First-principles data

formula	space group	case	functional	remark	result
TiAu3Zn2	P4/mmm	(110) facet, 4.3 Å film	PBEsol+SOC	-	electronic density of states near the Fermi level (within about 0.2 eV) 0.614 states/eV per atom; maximum atom-resolved spin moment 0.977 Bohr magnetons; maximum absolute m_orb over all atomic sites 0.039 Bohr magnetons
GaSF	-	Ge_{Ga} in a sheet, 1 in 12	BLYP	doubtful: it includes the strain energy of another functional's geometry	ΔE_sub 1.9 eV